{"compound": "FeCo4Pt", "space_group": "F-43m", "method": "DFT (LDA)", "electronic DOS in a window of about ±0.2 eV centered on the Fermi energy [states/eV per atom]": 1.416, "DOS spin polarization near EF [%]": -76.29, "highest spin moment of any atom [μ_B]": 2.725}
{"compound": "Ru3Rh", "space_group": "Pmm2", "method": "DFT (LDA)", "atomic volume [A^3/atom]": 13.2}